With r2SCAN+rVV10, we obtain for CuZnCr4Te8 (F-43m) a Fermi-level DOS projected onto Cu 3d orbitals (per eV per Cu atom) of 0.19, a Fermi-level DOS projected onto Zn 3d orbitals (per eV per Zn atom) of 0.009, a Fermi-level DOS projected onto Cr 3d orbitals (per eV per Cr atom) of 0.11, a Fermi-level DOS projected onto Te 5s orbitals (per eV per Te atom) of 0.003 and a Fermi-level DOS projected onto Te 5p orbitals (per eV per Te atom) of 0.32.
With r2SCAN, we obtain for MnPd6Ge (P4/mmm) a Fermi-level DOS projected onto Mn 3d orbitals (per eV per Mn atom) of 0.18, a Fermi-level DOS projected onto Pd 4d orbitals (per eV per Pd atom) of 0.68, a Fermi-level DOS projected onto Ge 4s orbitals (per eV per Ge atom) of 0.12 and a Fermi-level DOS projected onto Ge 4p orbitals (per eV per Ge atom) of 0.22.
Calculations on Au2SbTe (R-3m) with r2SCAN yield a Fermi-level DOS projected onto Au 5d orbitals (per eV per Au atom) of 0.16, a Fermi-level DOS projected onto Sb 5s orbitals (per eV per Sb atom) of 0.049, a Fermi-level DOS projected onto Sb 5p orbitals (per eV per Sb atom) of 0.66, a Fermi-level DOS projected onto Te 5s orbitals (per eV per Te atom) of 0.020 and a Fermi-level DOS projected onto Te 5p orbitals (per eV per Te atom) of 0.75.
Calculations on Sr2MnCrO6 (P4/mmm) with r2SCAN+U yield a Fermi-level DOS projected onto Sr 4d orbitals (per eV per Sr atom) of 0.043, a Fermi-level DOS projected onto Mn 3d orbitals (per eV per Mn atom) of 0.012, a Fermi-level DOS projected onto Cr 3d orbitals (per eV per Cr atom) of 1.18 and a Fermi-level DOS projected onto O 2p orbitals (per eV per O atom) of 0.20.
Calculations on Ti6IrGa5 (Immm) with r2SCAN yield a Fermi-level DOS projected onto Ti 3d orbitals (per eV per Ti atom) of 1.04, a Fermi-level DOS projected onto Ir 5d orbitals (per eV per Ir atom) of 0.40, a Fermi-level DOS projected onto Ga 4s orbitals (per eV per Ga atom) of 0.016 and a Fermi-level DOS projected onto Ga 4p orbitals (per eV per Ga atom) of 0.14.
Calculations on Mg2ZnBi2 (Ibam) with r2SCAN+rVV10 yield a Fermi-level DOS projected onto Zn 3d orbitals (per eV per Zn atom) of 0.006, a Fermi-level DOS projected onto Bi 6s orbitals (per eV per Bi atom) of 0.007 and a Fermi-level DOS projected onto Bi 6p orbitals (per eV per Bi atom) of 0.27.
Calculations on Ce2Pt7Si4 (Pnma) with r2SCAN yield a Fermi-level DOS projected onto Ce 5d orbitals (per eV per Ce atom) of 0.36, a Fermi-level DOS projected onto Ce 4f orbitals (per eV per Ce atom) of 1.81, a Fermi-level DOS projected onto Pt 5d orbitals (per eV per Pt atom) of 0.18 and a Fermi-level DOS projected onto Si 3p orbitals (per eV per Si atom) of 0.25.
With r2SCAN+rVV10, we obtain for Na2Ag2PuTe4 (C2/m) a Fermi-level DOS projected onto Ag 4d orbitals (per eV per Ag atom) of 0.095, a Fermi-level DOS projected onto Pu 6d orbitals (per eV per Pu atom) of 0.10, a Fermi-level DOS projected onto Pu 5f orbitals (per eV per Pu atom) of 1.09, a Fermi-level DOS projected onto Te 5s orbitals (per eV per Te atom) of 0.003 and a Fermi-level DOS projected onto Te 5p orbitals (per eV per Te atom) of 0.32.